compound  space group  system  method  result
Cd2Ge  Fm-3m  -  DFT (r2SCAN)  volume 23.2 Å^3/atom
CoCu5Sn6(11-20) slab  R-3  10.6 Å slab  rVV10  work function Φ 4.51 eV